Computed values

Crystal; Case; Method; Remark; Shortest bond from adsorbate Ru to surface Ru [Å]; Shortest bond from adsorbate C to surface Ru [Å]; Shortest bond from adsorbate H to surface Ru [Å]; Shortest bond from adsorbate O to surface Ru [Å]; C-H bond length within the adsorbate [Å]; Longest C-C bond length within the adsorbate [Å]
Ru(dmbd)(CO)3 adsorbed on Ru(10-11); dmbd: 2,3-dimethylbutadiene; rev-vdW-DF2; some starts fell apart, so it may be short-lived; 2.69; 1.98; 1.98; 2.23; 1.15; 1.51